baddeleyite-type hafnium oxide, Li incorporated on the Hf sublattice (Li_Hf), net spin 1 μB at charge 0 and 0 μB at charge -1; HISS (remark: the host also self-traps holes; from an extrapolated curve; such barriers missed their lab check, and real ones can be far lower); classical capture barrier from the configuration-coordinate curves (hole capture at charge -1) 0.02 eV